First-principles data

With r2SCAN+rVV10, we obtain for trigonal ordered CdTe0.8S0.2 [#156] a total magnetic moment per atom of 0.0 Bohr magnetons per atom.
Calculations on Y5Tl2Te2 [Cmce] with r²SCAN yield a total magnetic moment per atom of 0.3 Bohr magnetons per atom.
Calculations on La3PbC [Pm-3m] with r2SCAN+rVV10 yield a total magnetic moment per atom of 0.0 Bohr magnetons per atom.
With r²SCAN, we obtain for triclinic MoCr7Sr8O32 [#1] a total magnetic moment per atom of 0.0 Bohr magnetons per atom.
With HSEsol, we obtain for tetragonal AlZn2CuTe4 [#121] a total magnetic moment per atom of 0.0 Bohr magnetons per atom.
Calculations on La3AgSn3 [C2/m] with GGA-PBEsol yield a total magnetic moment per atom of 0.0 Bohr magnetons per atom.
Calculations on orthorhombic Ru5Nb2Si3 [#36] with r²SCAN yield a total magnetic moment per atom of 0.0 Bohr magnetons per atom.
With r²SCAN, we obtain for orthorhombic HgAg2SiO4 [#31] a total magnetic moment per atom of 0.0 Bohr magnetons per atom.
With r²SCAN, we obtain for orthorhombic GaTa3B [#63] a total magnetic moment per atom of 0.0 Bohr magnetons per atom.
With r2SCAN+rVV10, we obtain for monoclinic Cs2BH4 [#11] a total magnetic moment per atom of 0.0 Bohr magnetons per atom.
With r²SCAN, we obtain for hexagonal ordered Nb2In0.5Al0.5C [#187] a total magnetic moment per atom of 0.0 Bohr magnetons per atom.
With r2SCAN+rVV10, we obtain for tetragonal strontium diazenide (SrN2) [#139] a total magnetic moment per atom of 0.0 Bohr magnetons per atom.
With r²SCAN, we obtain for triclinic GaTa8Zr7C16 [#2] a total magnetic moment per atom of 0.0 Bohr magnetons per atom.
Calculations on triclinic Ag16Cu8OsO32P7 [#1] with r²SCAN (remark: the magnetic order is undecided) yield a total magnetic moment per atom of 0.0 Bohr magnetons per atom.
Calculations on HoFeO3 [Pnma] with r2SCAN+U (remark: 4f moments left out) yield a total magnetic moment per atom of 0.0 Bohr magnetons per atom. In the lab, it shows a saturation moment per atom of 0.0082 μB (orthoferrite, in a saturating field, weak ferromagnetic moment of canted antiferromagnet).
With r²SCAN, we obtain for Sc5MgGa3 [P63/mcm] (remark: the magnetic order is undecided) a total magnetic moment per atom of 0.2 Bohr magnetons per atom.
With r²SCAN, we obtain for PbSn7 [P-43m] a total magnetic moment per atom of 0.0 Bohr magnetons per atom.
With r²SCAN, we obtain for rhombohedral AlCu2Ca [#166] a total magnetic moment per atom of 0.0 Bohr magnetons per atom.
Calculations on tetragonal Sn3NaK3Se8 [#125] with r²SCAN yield a total magnetic moment per atom of 0.0 Bohr magnetons per atom.
Calculations on BaLaAgTe3 [Pnma] with r2SCAN+rVV10 yield a total magnetic moment per atom of 0.0 Bohr magnetons per atom.
Calculations on cubic Al15Ni3Ge4 [#229] with r²SCAN yield a total magnetic moment per atom of 0.0 Bohr magnetons per atom.
Calculations on cubic Li15Ge4 [#220] with r²SCAN yield a total magnetic moment per atom of 0.0 Bohr magnetons per atom.
With r2SCAN+rVV10, we obtain for cubic RhAsS [#198] a total magnetic moment per atom of 0.0 Bohr magnetons per atom.
Calculations on rhombohedral Ca4Se3 [#166] with optB86b-vdW yield a total magnetic moment per atom of 0.0 Bohr magnetons per atom.